Simulation summary

crystal, case, method, remark, net s spin on the atom (in its PAW sphere) [electrons], net p spin on the atom (in its PAW sphere) [electrons], net d spin on the atom (in its PAW sphere) [electrons]
a-InGaZnO4, "In atom (neighbours O at 2.08, 2.10, 2.11, 2.17, 2.24 and 2.31 Å; nearest metal Ga at 3.09 Å; 4.02 Å from the defect) at an O vacancy (charge +1; the missing O was bonded to 2 In and 1 Ga; nearest metals In at 2.1 Å, In at 2.2 Å, Ga at 3.0 Å, In at 3.2 Å and Ga at 3.5 Å)", HSE06 on r²SCAN geometries, a learned potential made the glass; it may ionize in a larger cell; this form is never the stable one in HSE06, 0.004, 0.002, 0.001